Relaxed structures from a DFT study of Se on N's site at the threading edge (a-type) dislocation in GaN (P63mc)

They can include metastable forms and reference structures, such as a clean host or a free molecule. Learned potentials proposed many of the starting structures, and made any amorphous part.

The defect in the dipole's cell (Ga340N339Se, charge +1), relaxed in r2SCAN:
680
Lattice="27.1054 0 -0.0001 1.511 27.6512 -0.0001 0 0 10.3674" pbc="T T T"
Ga 16.188 1.621 0
Ga 19.53 1.566 0
Ga 22.889 1.635 0
Ga 12.802 1.792 0
Ga 26.266 1.771 0
Ga 2.564 1.944 -0.001
Ga 9.417 1.956 -0.001
Ga 4.125 4.743 -0.001
Ga 7.862 4.759 -0.001
Ga 17.973 9.799 0.001
Ga 21.076 9.768 0.001
Ga 24.169 9.849 0.001
Ga 14.908 9.936 0
Ga 27.197 10.05 -0.001
Ga 19.518 12.529 0.003
Ga 22.584 12.553 0.003
Ga 16.491 12.677 0.001
Ga 25.59 12.765 0
Ga 13.494 12.884 -0.001
Ga 21.045 15.226 0.005
Ga 18.045 15.39 0.003
Ga 24.021 15.461 0.002
Ga 15.065 15.638 0.002
Ga 26.981 15.767 0.001
Ga 12.072 15.854 0.001
Ga 2.895 15.973 0.001
Ga 9.041 16.011 0.001
Ga 5.966 16.055 0
Ga 19.655 18.009 0.003
Ga 22.419 18.097 0.006
Ga 16.698 18.354 0.008
Ga 25.332 18.473 0.01
Ga 13.683 18.591 0.005
Ga 1.274 18.682 0.006
Ga 10.612 18.741 0.003
Ga 4.376 18.795 0.002
Ga 7.501 18.813 0.002
Ga 23.233 21.126 0.008
Ga 15.533 21.271 0.004
Ga 26.517 21.332 0.004
Ga 12.315 21.442 0.002
Ga 2.661 21.489 0.001
Ga 9.106 21.54 0.001
Ga 5.89 21.558 0
Ga 24.646 23.938 0.008
Ga 14.067 24.09 0.001
Ga 27.982 24.11 0.003
Ga 4.206 24.248 0.001
Ga 10.781 24.232 0.001
Ga 7.499 24.288 0
Ga 19.355 26.5 0.008
Ga 22.789 26.571 0.001
Ga 15.893 26.721 0.002
Ga 26.175 26.69 0.004
Ga 2.458 26.854 0.002
Ga 12.531 26.853 0.002
Ga 5.837 27.001 -0.001
Ga 9.167 27 -0.001
Ga 18.763 20.804 0.105
Ga 21.43 23.874 0.136
Ga 17.236 24.042 0.106
N 2.096 7.367 1.95
N 5.212 7.8 1.948
N 6.78 7.81 1.949
N 17.976 9.809 1.945
N 21.078 9.775 1.944
N 14.905 9.948 1.946
N 24.172 9.858 1.944
N 11.876 10.141 1.943
N 27.212 10.059 1.941
N 3.036 10.381 1.921
N 8.942 10.419 1.921
N 5.988 10.653 1.897
N 19.524 12.552 1.938
N 22.573 12.577 1.937
N 16.5 12.695 1.942
N 25.581 12.778 1.939
N 13.506 12.908 1.944
N 1.435 13.071 1.936
N 10.531 13.133 1.937
N 4.437 13.296 1.927
N 7.525 13.315 1.927
N 21.036 15.282 1.924
N 18.042 15.414 1.935
N 24.02 15.473 1.934
N 15.077 15.67 1.945
N 26.972 15.785 1.942
N 12.084 15.875 1.943
N 2.884 15.992 1.939
N 9.055 16.031 1.939
N 5.968 16.07 1.938
N 19.569 18.086 1.915
N 22.485 18.125 1.918
N 16.681 18.415 1.942
N 25.364 18.498 1.944
N 13.676 18.612 1.947
N 1.285 18.697 1.945
N 4.381 18.803 1.945
N 7.506 18.821 1.946
N 10.616 18.755 1.946
N 23.473 21.175 1.935
N 19.528 1.532 1.966
N 16.192 1.585 1.967
N 22.875 1.59 1.965
N 26.264 1.738 1.964
N 12.81 1.752 1.965
N 2.567 1.918 1.966
N 9.417 1.93 1.966
N 5.995 2.093 1.973
N 17.883 4.276 1.959
N 21.169 4.266 1.959
N 24.483 4.344 1.959
N 14.586 4.369 1.96
N 0.739 4.503 1.962
N 11.239 4.538 1.962
N 4.172 4.713 1.97
N 7.817 4.73 1.971
N 19.525 7.006 1.953
N 22.737 7.031 1.952
N 16.323 7.07 1.953
N 25.961 7.15 1.952
N 13.12 7.209 1.954
N 9.89 7.414 1.951
N 18.56 21.107 1.991
N 15.468 21.291 1.95
N 26.586 21.344 1.954
N 12.301 21.447 1.954
N 2.681 21.486 1.953
N 9.106 21.538 1.953
N 5.896 21.553 1.953
N 21.126 23.681 2.045
N 17.454 23.899 2.021
N 24.599 23.914 1.972
N 14.108 24.068 1.961
N 27.975 24.09 1.963
N 4.204 24.229 1.961
N 10.794 24.215 1.961
N 7.503 24.273 1.96
N 19.354 26.456 1.973
N 22.747 26.487 1.971
N 15.925 26.649 1.965
N 26.163 26.652 1.967
N 2.454 26.823 1.964
N 12.544 26.821 1.965
N 5.834 26.974 1.966
N 9.175 26.974 1.966
Ga 19.921 19.896 2.531
Ga 22.147 19.951 2.495
Ga 17.854 0.684 2.593
Ga 21.214 0.699 2.596
Ga 14.461 0.843 2.596
Ga 24.604 0.84 2.594
Ga 0.9 1.01 2.594
Ga 11.075 1.013 2.594
Ga 4.311 1.178 2.591
Ga 7.676 1.179 2.591
Ga 16.217 3.442 2.592
Ga 19.525 3.387 2.592
Ga 22.843 3.438 2.592
Ga 12.876 3.597 2.592
Ga 26.197 3.577 2.592
Ga 2.49 3.759 2.595
Ga 9.494 3.776 2.595
Ga 5.995 3.974 2.596
Ga 17.909 6.123 2.592
Ga 21.139 6.11 2.591
Ga 14.684 6.216 2.591
Ga 24.381 6.185 2.591
Ga 0.535 6.34 2.589
Ga 11.446 6.38 2.589
Ga 3.821 6.538 2.59
Ga 8.172 6.557 2.591
Ga 19.52 8.845 2.594
Ga 16.4 8.911 2.594
Ga 22.653 8.868 2.594
Ga 25.761 8.984 2.595
Ga 13.321 9.053 2.594
Ga 1.702 9.192 2.595
Ga 10.288 9.246 2.594
Ga 4.611 9.557 2.587
Ga 7.377 9.572 2.586
Ga 17.977 11.639 2.595
Ga 21.058 11.601 2.594
Ga 24.134 11.687 2.594
Ga 14.94 11.789 2.594
Ga 27.153 11.899 2.591
Ga 11.941 11.991 2.591
Ga 3.007 12.2 2.59
Ga 8.969 12.239 2.59
Ga 5.986 12.407 2.589
Ga 19.511 14.364 2.594
Ga 22.578 14.389 2.594
Ga 16.492 14.522 2.594
Ga 25.583 14.606 2.592
Ga 13.514 14.752 2.592
Ga 1.438 14.899 2.591
Ga 10.522 14.963 2.591
Ga 4.445 15.098 2.592
Ga 7.503 15.118 2.592
Ga 21.042 17.073 2.583
Ga 18.05 17.225 2.593
Ga 24.016 17.286 2.592
Ga 15.113 17.509 2.596
Ga 26.941 17.617 2.595
Ga 12.102 17.708 2.593
Ga 2.862 17.812 2.594
Ga 5.949 17.889 2.592
Ga 9.044 17.852 2.593
Ga 16.929 20.227 2.608
Ga 25.094 20.309 2.594
Ga 13.83 20.44 2.59
Ga 1.126 20.517 2.591
Ga 4.309 20.627 2.59
Ga 7.498 20.648 2.59
Ga 10.676 20.583 2.591
Ga 19.136 22.906 2.584
Ga 22.983 22.933 2.624
Ga 15.698 23.104 2.609
Ga 26.352 23.16 2.594
Ga 2.576 23.314 2.591
Ga 12.404 23.278 2.592
Ga 5.865 23.385 2.591
Ga 9.132 23.372 2.591
Ga 21.062 25.595 2.61
Ga 24.504 25.749 2.596
Ga 17.587 25.756 2.607
Ga 14.187 25.905 2.594
Ga 27.905 25.922 2.594
Ga 4.175 26.068 2.592
Ga 7.503 26.116 2.591
Ga 10.825 26.058 2.592
N 17.913 6.125 4.545
N 21.131 6.115 4.544
N 14.71 6.214 4.543
N 24.354 6.188 4.542
N 0.452 6.329 4.538
N 11.532 6.365 4.539
N 3.562 6.494 4.519
N 8.437 6.512 4.519
N 19.517 8.84 4.538
N 16.402 8.901 4.537
N 22.645 8.863 4.537
N 13.339 9.038 4.535
N 25.744 8.973 4.534
N 1.663 9.171 4.529
N 10.331 9.222 4.53
N 4.539 9.541 4.498
N 7.452 9.556 4.499
N 17.967 11.625 4.533
N 21.057 11.591 4.533
N 24.142 11.673 4.531
N 14.935 11.775 4.535
N 27.158 11.884 4.531
N 11.938 11.972 4.534
N 3.003 12.195 4.521
N 8.976 12.233 4.521
N 5.987 12.372 4.509
N 19.499 14.342 4.524
N 22.591 14.365 4.524
N 16.488 14.517 4.532
N 25.59 14.598 4.53
N 13.509 14.737 4.536
N 1.443 14.891 4.53
N 10.517 14.954 4.532
N 4.451 15.083 4.526
N 7.496 15.102 4.526
N 21.043 17.004 4.5
N 18.079 17.234 4.521
N 23.992 17.289 4.521
N 15.135 17.504 4.54
N 26.922 17.612 4.537
N 12.11 17.702 4.539
N 2.856 17.806 4.536
N 9.043 17.845 4.537
N 5.946 17.884 4.536
N 20.248 19.832 4.549
N 21.818 19.866 4.548
N 17.092 20.228 4.546
N 28.181 20.521 4.548
N 4.293 20.633 4.546
N 10.693 20.585 4.547
N 7.498 20.653 4.545
N 17.85 0.698 4.562
N 21.21 0.713 4.562
N 14.466 0.859 4.559
N 24.598 0.863 4.557
N 0.895 1.036 4.557
N 11.08 1.032 4.558
N 4.316 1.209 4.561
N 7.673 1.208 4.561
N 19.523 3.398 4.553
N 16.219 3.453 4.553
N 22.837 3.452 4.552
N 12.886 3.607 4.552
N 26.186 3.593 4.552
N 2.475 3.772 4.559
N 9.51 3.783 4.559
N 5.997 4.031 4.572
N 24.939 20.306 4.551
N 13.887 20.443 4.55
N 19.196 22.934 4.56
N 22.907 22.956 4.575
N 15.742 23.117 4.56
N 26.319 23.172 4.56
N 2.564 23.331 4.554
N 12.422 23.29 4.555
N 5.863 23.4 4.551
N 9.137 23.385 4.552
N 21.049 25.611 4.569
N 17.597 25.765 4.56
N 24.487 25.765 4.562
N 14.198 25.921 4.558
N 27.896 25.945 4.557
N 4.176 26.094 4.557
N 7.504 26.135 4.555
N 10.827 26.079 4.557
Ga 4.885 7.718 5.084
Ga 7.11 7.732 5.084
Ga 18.819 21.065 5.117
Ga 21.104 23.728 5.124
Ga 17.469 23.918 5.127
Ga 16.188 1.617 5.184
Ga 19.528 1.561 5.184
Ga 22.878 1.619 5.184
Ga 12.81 1.778 5.183
Ga 26.262 1.766 5.183
Ga 2.562 1.943 5.183
Ga 9.42 1.953 5.183
Ga 5.995 2.128 5.18
Ga 17.884 4.294 5.181
Ga 21.168 4.285 5.181
Ga 14.59 4.387 5.179
Ga 24.476 4.364 5.179
Ga 0.719 4.518 5.177
Ga 11.258 4.55 5.176
Ga 4.125 4.742 5.183
Ga 7.864 4.758 5.183
Ga 19.524 7.012 5.181
Ga 22.724 7.037 5.18
Ga 16.334 7.073 5.18
Ga 13.165 7.208 5.177
Ga 25.916 7.152 5.178
Ga 1.949 7.359 5.178
Ga 10.04 7.403 5.178
Ga 17.973 9.801 5.184
Ga 21.075 9.769 5.184
Ga 14.908 9.938 5.183
Ga 24.168 9.85 5.184
Ga 27.197 10.049 5.183
Ga 11.893 10.127 5.182
Ga 3.013 10.379 5.177
Ga 8.967 10.416 5.177
Ga 5.989 10.576 5.164
Ga 19.518 12.534 5.187
Ga 22.581 12.559 5.187
Ga 16.493 12.682 5.185
Ga 25.589 12.765 5.184
Ga 13.496 12.887 5.183
Ga 1.444 13.059 5.181
Ga 10.523 13.12 5.182
Ga 4.451 13.267 5.18
Ga 7.512 13.286 5.18
Ga 21.04 15.243 5.187
Ga 18.049 15.406 5.186
Ga 24.02 15.463 5.187
Ga 15.071 15.648 5.186
Ga 26.981 15.767 5.185
Ga 12.074 15.856 5.186
Ga 2.895 15.974 5.185
Ga 9.042 16.012 5.185
Ga 5.966 16.055 5.184
Ga 19.648 18.066 5.191
Ga 22.418 18.105 5.189
Ga 16.719 18.39 5.194
Ga 25.33 18.475 5.193
Ga 13.688 18.594 5.189
Ga 1.272 18.683 5.189
Ga 10.615 18.742 5.187
Ga 4.376 18.795 5.186
Ga 7.502 18.814 5.185
Ga 23.222 21.124 5.195
Ga 15.546 21.274 5.192
Ga 26.51 21.333 5.187
Ga 12.321 21.444 5.185
Ga 2.659 21.489 5.185
Ga 9.108 21.541 5.185
Ga 5.89 21.558 5.184
Ga 24.586 23.928 5.194
Ga 14.111 24.084 5.189
Ga 27.968 24.108 5.186
Ga 4.203 24.247 5.184
Ga 10.792 24.231 5.184
Ga 7.501 24.288 5.184
Ga 19.349 26.502 5.195
Ga 22.75 26.518 5.189
Ga 15.922 26.678 5.19
Ga 26.162 26.68 5.187
Ga 12.54 26.847 5.185
Ga 2.454 26.851 5.185
Ga 5.837 27 5.183
Ga 9.169 26.998 5.183
N 18.57 21.118 7.041
N 19.526 1.53 7.15
N 22.872 1.585 7.147
N 26.263 1.736 7.147
N 12.812 1.751 7.147
N 2.567 1.918 7.15
N 9.418 1.93 7.15
N 17.883 4.276 7.143
N 21.169 4.264 7.143
N 24.482 4.342 7.142
N 14.586 4.368 7.144
N 0.738 4.503 7.145
N 11.239 4.537 7.146
N 19.525 7.006 7.136
N 22.736 7.031 7.136
N 16.323 7.07 7.137
N 25.96 7.149 7.136
N 13.12 7.209 7.137
N 2.096 7.367 7.133
N 9.891 7.414 7.134
N 5.212 7.8 7.132
N 6.78 7.81 7.133
N 17.976 9.81 7.129
N 21.078 9.775 7.128
N 14.905 9.949 7.13
N 24.172 9.859 7.127
N 11.877 10.142 7.127
N 27.212 10.059 7.125
N 3.036 10.381 7.105
N 8.942 10.419 7.105
N 5.988 10.653 7.081
N 19.525 12.553 7.121
N 22.573 12.578 7.12
N 16.501 12.696 7.125
N 25.58 12.778 7.123
N 13.506 12.909 7.127
N 1.435 13.071 7.119
N 10.531 13.134 7.12
N 4.437 13.296 7.111
N 7.525 13.315 7.111
N 21.035 15.285 7.106
N 18.044 15.417 7.118
N 24.019 15.474 7.118
N 15.079 15.674 7.128
N 26.972 15.785 7.125
N 12.084 15.876 7.127
N 2.884 15.992 7.123
N 9.055 16.031 7.123
N 5.968 16.07 7.122
N 19.57 18.099 7.101
N 22.483 18.13 7.103
N 16.685 18.424 7.129
N 25.363 18.499 7.128
N 13.678 18.615 7.131
N 1.284 18.697 7.129
N 4.381 18.803 7.129
N 7.507 18.821 7.129
N 10.617 18.755 7.13
N 23.466 21.171 7.128
N 15.479 21.294 7.145
N 26.584 21.343 7.137
N 12.306 21.446 7.138
N 2.681 21.486 7.137
N 9.108 21.538 7.137
N 5.897 21.553 7.137
N 21.067 23.662 7.085
N 17.478 23.901 7.086
N 14.119 24.067 7.147
N 27.971 24.089 7.145
N 4.204 24.228 7.144
N 10.797 24.215 7.144
N 7.504 24.273 7.144
N 26.16 26.649 7.15
N 2.453 26.822 7.148
N 12.545 26.82 7.148
N 5.834 26.974 7.149
N 9.176 26.973 7.15
N 16.194 1.584 7.151
N 5.996 2.093 7.156
N 4.172 4.713 7.154
N 7.817 4.73 7.154
N 24.586 23.913 7.154
N 19.354 26.451 7.171
N 22.738 26.473 7.157
N 15.929 26.642 7.153
Ga 19.173 22.926 7.377
Ga 19.91 19.928 7.66
Ga 22.138 19.95 7.694
Ga 17.854 0.679 7.779
Ga 21.21 0.693 7.772
Ga 14.464 0.84 7.773
Ga 24.603 0.839 7.776
Ga 0.899 1.01 7.777
Ga 11.076 1.012 7.776
Ga 4.311 1.178 7.774
Ga 7.676 1.179 7.774
Ga 16.218 3.441 7.775
Ga 19.524 3.386 7.775
Ga 22.842 3.436 7.774
Ga 12.876 3.595 7.774
Ga 26.196 3.576 7.775
Ga 2.49 3.759 7.779
Ga 9.494 3.775 7.778
Ga 5.995 3.974 7.779
Ga 17.909 6.122 7.775
Ga 21.138 6.109 7.775
Ga 14.685 6.216 7.774
Ga 24.38 6.184 7.774
Ga 0.535 6.34 7.773
Ga 11.446 6.38 7.773
Ga 3.821 6.537 7.774
Ga 8.172 6.557 7.775
Ga 19.52 8.845 7.777
Ga 16.4 8.911 7.778
Ga 22.652 8.868 7.777
Ga 25.761 8.984 7.778
Ga 13.321 9.053 7.777
Ga 1.702 9.192 7.778
Ga 10.288 9.246 7.778
Ga 4.611 9.557 7.77
Ga 7.377 9.572 7.77
Ga 17.977 11.64 7.778
Ga 21.058 11.602 7.777
Ga 24.134 11.688 7.777
Ga 14.941 11.79 7.777
Ga 27.153 11.899 7.775
Ga 11.941 11.991 7.774
Ga 3.007 12.2 7.773
Ga 8.97 12.239 7.773
Ga 5.986 12.407 7.772
Ga 19.511 14.365 7.776
Ga 22.577 14.39 7.776
Ga 16.493 14.524 7.775
Ga 25.583 14.606 7.775
Ga 13.516 14.754 7.775
Ga 1.438 14.899 7.775
Ga 10.523 14.964 7.775
Ga 4.445 15.098 7.776
Ga 7.503 15.118 7.776
Ga 21.04 17.077 7.762
Ga 18.053 17.23 7.771
Ga 24.014 17.288 7.775
Ga 15.116 17.514 7.774
Ga 26.94 17.618 7.778
Ga 12.103 17.71 7.776
Ga 2.862 17.812 7.777
Ga 5.949 17.889 7.776
Ga 9.045 17.852 7.776
Ga 16.967 20.245 7.755
Ga 25.092 20.31 7.777
Ga 13.837 20.443 7.774
Ga 1.124 20.517 7.774
Ga 4.309 20.627 7.774
Ga 7.498 20.648 7.774
Ga 10.678 20.583 7.773
Ga 22.953 22.939 7.755
Ga 15.736 23.119 7.751
Ga 26.348 23.159 7.77
Ga 2.575 23.314 7.773
Ga 12.41 23.277 7.77
Ga 5.865 23.385 7.773
Ga 9.134 23.372 7.773
Ga 21.061 25.559 7.764
Ga 17.585 25.725 7.768
Ga 24.502 25.748 7.777
Ga 14.188 25.905 7.775
Ga 27.904 25.921 7.776
Ga 4.175 26.068 7.775
Ga 7.504 26.115 7.774
Ga 10.826 26.057 7.774
N 17.852 0.695 9.746
N 21.224 0.745 9.738
N 14.457 0.885 9.736
N 24.604 0.87 9.739
N 0.897 1.038 9.74
N 11.077 1.037 9.741
N 4.316 1.209 9.745
N 7.672 1.209 9.745
N 19.523 3.401 9.736
N 16.22 3.455 9.736
N 22.842 3.463 9.734
N 12.883 3.615 9.735
N 26.188 3.596 9.735
N 2.476 3.773 9.742
N 9.508 3.786 9.743
N 17.913 6.126 9.728
N 21.131 6.116 9.728
N 14.71 6.215 9.727
N 24.356 6.191 9.726
N 0.453 6.33 9.722
N 11.53 6.368 9.723
N 3.563 6.495 9.702
N 8.436 6.513 9.703
N 19.517 8.839 9.721
N 16.402 8.901 9.721
N 22.646 8.863 9.72
N 13.338 9.037 9.719
N 25.746 8.973 9.717
N 1.663 9.172 9.713
N 10.33 9.223 9.714
N 4.538 9.541 9.682
N 7.452 9.556 9.682
N 17.966 11.623 9.716
N 21.058 11.589 9.716
N 24.144 11.67 9.715
N 14.933 11.773 9.718
N 27.159 11.884 9.715
N 11.936 11.971 9.718
N 3.003 12.195 9.704
N 8.975 12.233 9.705
N 5.987 12.372 9.692
N 19.499 14.335 9.708
N 22.597 14.357 9.707
N 16.484 14.51 9.714
N 25.592 14.597 9.713
N 13.504 14.732 9.719
N 1.444 14.891 9.714
N 10.515 14.953 9.715
N 4.451 15.083 9.71
N 7.496 15.102 9.71
N 21.059 16.979 9.678
N 18.072 17.216 9.702
N 23.995 17.287 9.704
N 15.119 17.489 9.719
N 26.923 17.612 9.72
N 12.106 17.7 9.722
N 2.856 17.805 9.72
N 9.041 17.844 9.72
N 5.945 17.883 9.719
N 20.232 19.775 9.712
N 21.8 19.856 9.744
N 17.072 20.191 9.727
N 24.942 20.305 9.734
N 13.881 20.44 9.733
N 28.184 20.519 9.732
N 4.294 20.632 9.729
N 10.689 20.584 9.73
N 7.497 20.652 9.728
Se 19.299 22.977 9.746
N 22.988 22.976 9.742
N 15.698 23.128 9.735
N 26.346 23.171 9.738
N 2.571 23.33 9.736
N 12.402 23.288 9.734
N 5.863 23.4 9.734
N 9.132 23.384 9.734
N 17.557 25.791 9.747
N 24.507 25.776 9.746
N 14.185 25.928 9.742
N 27.902 25.947 9.741
N 4.177 26.094 9.74
N 7.504 26.136 9.739
N 10.823 26.08 9.74
N 5.996 4.032 9.755
N 21.113 25.642 9.753
Ga 4.884 7.719 10.268
Ga 7.11 7.733 10.268
Ga 5.989 10.576 10.348
Ga 5.994 2.129 10.363
Ga 17.884 4.297 10.365
Ga 21.169 4.287 10.364
Ga 14.59 4.388 10.363
Ga 24.48 4.369 10.363
Ga 0.721 4.52 10.36
Ga 11.255 4.554 10.36
Ga 19.524 7.013 10.365
Ga 22.724 7.038 10.364
Ga 16.333 7.073 10.364
Ga 13.164 7.208 10.361
Ga 25.918 7.153 10.362
Ga 1.95 7.359 10.361
Ga 10.039 7.404 10.361
Ga 11.892 10.126 10.366
Ga 3.014 10.379 10.36
Ga 8.966 10.416 10.36
Ga 1.444 13.059 10.365
Ga 10.523 13.12 10.365
Ga 4.451 13.267 10.364
Ga 7.511 13.286 10.364
